Si(CH₃)₃(OC(CF₃)(CHC(CF₃)(O)))* → Si(CH₃)₂(OC(CF₃)(CHC(CF₃)(O)))* + CH₃* on the Cu(111) surface
functional: RPBE//rev-vdW-DF2
TS energy vs. gas-phase reactant: 3.79 eV

InP (F-43m), Mn on In's site at the coherent twin boundary on (111), a rotation twin, charge -1
functional: r2SCAN (VASP)
remark: a relaxation didn't converge
Bader charge of Mn at the site nearest the fault plane: 1.0 e
distance from Mn on the site closest to the fault plane to its nearest P neighbor: 2.461 Å
Mn off-site displacement (site nearest the fault plane): 0.02 Å
net atomic charge of Mn from Bader analysis, far from the fault: 1.0 e
shortest nearest-neighbour distance d(Mn–P) at a site remote from the fault: 2.456 Å
Mn off-site displacement (far from the fault plane): 0.02 Å